First-principles data

Th<sub>3</sub>Si<sub>2</sub> (P4/mbm) by RPBE -> formation enthalpy -0.65 eV atom⁻¹ [experiment: formation enthalpy = -279.6 kJ/mol, or -0.5796 eV/atom (298 K)]
perovskite KCuF3 (I4/mcm) by rev-vdW-DF2 -> formation enthalpy -2.21 eV atom⁻¹
Magnéli phase V<sub>5</sub>O<sub>9</sub> by r2SCAN+D3 -> formation enthalpy -2.67 eV atom⁻¹ [experiment: formation enthalpy = -3380.4 kJ/mol, or -2.5025 eV/atom (298 K)]
GaF3 (R-3c) by r2SCAN+D3 -> formation enthalpy -2.92 eV atom⁻¹ [experiment: formation enthalpy = -278 kcal/mol (single crystal, 298 K)]